{"compound": "orthorhombic CoPd", "space_group": "Pmma, orthorhombic", "method": "r2SCAN-L", "remark": "doubtful: it includes the strain energy of another functional's geometry", "alloy formation energy referenced to the P63/mmc phases of cobalt and palladium [meV/atom]": 61.23}